Simulation summary

InAl5Sb6 (No. 157)
functional: GGA-PBE
density ρ: 4.354 g/cc
mean distance to the closest neighbouring atom: 2.708 Å
a-axis length: 7.686 Å
c-axis lattice parameter: 7.307 Å
average first-shell bond length around the Sb site: 2.720 Å

CdPbP2 (No. 160)
functional: GGA-PBEsol
density ρ: 5.986 g/cc
mean distance to the closest neighbouring atom: 2.545 Å
a-axis length: 4.233 Å
c-axis lattice parameter: 20.47 Å
average distance from the Pb site to its 4 nearest neighbors: 2.651 Å

TaPtTe4 (No. 10)
functional: PBE+D3(BJ)
density ρ: 9.435 g/cc
mean distance to the closest neighbouring atom: 2.736 Å
a-axis length: 5.820 Å
length of lattice vector b: 3.843 Å
c-axis lattice parameter: 6.978 Å
β (conventional cell): 91.19 deg

CdHg3S4 (No. 156)
functional: GGA-PBEsol
density ρ: 6.896 g/cc
mean distance to the closest neighbouring atom: 2.542 Å
a-axis length: 4.157 Å
c-axis lattice parameter: 13.56 Å
average distance from the Hg site to its 4 nearest neighbors: 2.548 Å

PtCu (No. 187)
functional: GGA-PBE
density ρ: 15.29 g/cc
mean distance to the closest neighbouring atom: 2.690 Å
a-axis length: 2.727 Å
c-axis lattice parameter: 4.363 Å
average distance from the Pt site to its 12 nearest neighbors: 2.708 Å
measured: PtCu (hongshiite, R-3m): density = 15.75 g/cm³

WSe3 (tungsten triselenide) (No. 129)
functional: GGA-PBEsol
density ρ: 5.215 g/cc
mean distance to the closest neighbouring atom: 2.338 Å
a-axis length: 6.628 Å
c-axis lattice parameter: 6.100 Å
average first-shell bond length around the Se site: 2.391 Å

fluorite-type platinum dialuminide, +1% biaxial strain in the (001) plane
functional: GGA-PBEsol
density ρ: 8.008 g/cc
mean distance to the closest neighbouring atom: 2.560 Å
shortest center-to-vertex distance in the Pt coordination polyhedron: 2.560 Å
maximum first-shell Pt–neighbour separation r_max: 2.560 Å
relative change in the (001) interplanar spacing: -1.201 %
measured: unstrained PtAl2 (Fm-3m): density = 7.963 g/cm³ (X-ray)

RbKRhF6 (No. 216), -1.5% uniaxial strain along [001]
functional: GGA-PBEsol
density ρ: 3.839 g/cc
mean distance to the closest neighbouring atom: 2.156 Å
shortest center-to-vertex distance in the Rb coordination polyhedron: 2.962 Å
maximum first-shell Rb–neighbour separation r_max: 2.991 Å

Ca2RuTaO6 (No. 123)
functional: GGA-PBEsol
density ρ: 6.223 g/cc
mean distance to the closest neighbouring atom: 2.082 Å
a-axis length: 3.943 Å
c-axis lattice parameter: 7.863 Å
average distance from the Ca site to its 12 nearest neighbors: 2.799 Å

Fe (iron) (No. 225)
functional: GGA-PBEsol
density ρ: 9.375 g/cc
mean distance to the closest neighbouring atom: 2.410 Å
a-axis length: 3.408 Å
average distance from the Fe site to its 12 nearest neighbors: 2.410 Å
measured: a = 3.591 Å (γ, fcc, 295 K); Fe (α, bcc, Im-3m): density = 7.87 g/cm³ (298 K)

W4Se3Te5 (P3m1)
functional: rev-vdW-DF2
density ρ: 9.458 g/cc
mean distance to the closest neighbouring atom: 2.647 Å
a-axis length: 3.447 Å
average distance from the W site to its 6 nearest neighbors: 2.667 Å

Zn3Se2Te (P63mc)
functional: r²SCAN
density ρ: 5.405 g/cc
mean distance to the closest neighbouring atom: 2.484 Å
a-axis length: 4.109 Å
c-axis lattice parameter: 20.24 Å
average distance from the Zn site to its 4 nearest neighbors: 2.523 Å